Calculated properties

* Co₂HfSi₂ (space group I4/mmm, no. 139), Rh dopant on a Si site (RhSi), substitution level 1/10: SG4 substitutional energy 2.35 eV
* ZrTi3N4 (space group I4/mmm), (100) surface, 6.5 Å film: PBEsol work function 2.73 eV
* zinc metasilicate ilmenite, Ru dopant on a Si site (RuSi), substitution level 1/8: optB86b-vdW net μ_spin per cell 2 μB, maximum spin magnetic moment on a single atom 1.393 μB
* Mo₂Re₂S₅Te₃ (space group Pm, no. 6), neutral Te vacancy defect (VTe) (site 3 of 3), 48-atom supercell, referenced to the pure elements: r²SCAN+rVV10 E_form 0.86 eV
* L12 TiCo₃ (space group Pm3̄m, no. 221): r2SCAN (remark: doubtful) electronic DOS in a window of about ±0.4 eV centered on the Fermi energy 0.760 states/eV per atom, spin polarization near the Fermi level -84.11 %, maximum spin magnetic moment on a single atom 1.247 μB
* Pd₇Al₃ (space group C2/m, no. 12): PBEsol formation energy from the elements -0.77 eV per atom
* wurtzite-stannite Cu₂HgSiS₄: HSE06 calculated widest DOS gap near the Fermi level EF 1.662 eV, calculated energy of the lowest unoccupied state relative to the highest occupied state 1.662 eV
* BaInTaO₅, slab model of the (110) surface, slab thickness of about 11 Å, surface indexed in the ordered cell: WC IP 5.16 eV